non-crystalline InGaZnO4, O atom (bonded to 2 In and 1 Ga; to 3 In and 1 Ga without the defect; 3.90 Å from the defect) at interstitial H (charge +1; as a hydroxyl; nearest metals Ga at 2.4 Å, Ga at 2.5 Å, In at 2.5 Å, In at 2.6 Å and Zn at 3.3 Å)
functional: r2SCAN
remark: such values missed their lab check; a learned potential made the glass
C_Q(¹⁷O): -3.04 MHz
quadrupole asymmetry parameter η: 0.89

amorphous oxide of In and Zn in the atomic ratio 1:2, O atom (bonded to 3 In and 1 Zn; 3.13 Å from the defect) at an O vacancy holding two H (charge 0; as two H on metals; the missing O was bonded to 2 In and 2 Zn; nearest metals Zn at 1.9 Å, In at 2.1 Å, In at 2.2 Å, Zn at 3.0 Å and Zn at 3.3 Å)
functional: r2SCAN
remark: such values missed their lab check; a learned potential made the glass
C_Q(¹⁷O): 2.23 MHz
quadrupole asymmetry parameter η: 0.39

non-crystalline In–Ga–Zn oxide with [In]:[Ga]:[Zn] = 3:2:1, O atom (bonded to 1 In, 1 Ga and 1 Zn at 1.85 to 2.09 Å), defect-free, quenched sample 2
functional: HSE06 on r²SCAN geometries
remark: such values missed their lab check; a learned potential made the glass
C_Q(¹⁷O): 5.76 MHz

non-crystalline In–Ga–Zn oxide with [In]:[Ga]:[Zn] = 2:1:1, O atom (neighbours Ga at 1.83 Å (which has 3 O), Zn at 1.93 Å (4 O), Zn at 1.99 Å (5 O); 2.6 Å from the defect) at an O vacancy holding one H (charge -1; as H on metal; the missing O was bonded to 2 In and 1 Ga; nearest metals In at 1.9 Å, Ga at 2.1 Å, In at 2.3 Å, Zn at 2.7 Å and Zn at 3.2 Å)
functional: r2SCAN
remark: such values missed their lab check; a learned potential made the glass; it may ionize in a larger cell; metals trap two of the electrons, and in HSE06 such forms are almost never as stable as charge +1; the sign means little, as η is near 1
C_Q(¹⁷O): 3.60 MHz
quadrupole asymmetry parameter η: 0.95

amorphous oxide of In and Ga in the atomic ratio 1:2, O atom (bonded to 1 In and 2 Ga; 2.65 Å from the defect) at an O vacancy holding one H (charge -1; as H on metal; the missing O was bonded to 2 In and 2 Ga; nearest metals Ga at 1.9 Å, Ga at 2.4 Å, In at 2.5 Å, In at 2.6 Å and In at 2.7 Å)
functional: LAK on r²SCAN geometries
remark: such values missed their lab check; a learned potential made the glass; metals trap two of the electrons, and in HSE06 such forms are almost never as stable as charge +1
C_Q(¹⁷O): 5.21 MHz

non-crystalline In–Ga–Zn oxide with [In]:[Ga]:[Zn] = 1:1:2, O atom (bonded to 2 In, 1 Ga and 1 Zn; 2.78 Å from the defect) at an O vacancy holding one H (charge +1; as H on metal; the missing O was bonded to 1 In, 1 Ga and 2 Zn; nearest metals Zn at 1.6 Å, In at 2.0 Å, Ga at 2.5 Å, Zn at 3.1 Å and Zn at 3.3 Å)
functional: LAK on r²SCAN geometries
remark: such values missed their lab check; a learned potential made the glass; includes a lasting rearrangement of the glass
C_Q(¹⁷O): 3.68 MHz

amorphous Ga2O3, O atom (bonded to 3 Ga; 1.73 Å from the defect) at interstitial H (charge +1; as a hydroxyl; nearest metals Ga at 2.4 Å, Ga at 2.5 Å, Ga at 2.5 Å, Ga at 2.7 Å and Ga at 2.8 Å)
functional: r2SCAN
remark: such values missed their lab check; a learned potential made the glass
C_Q(¹⁷O): 5.31 MHz
quadrupole asymmetry parameter η: 0.32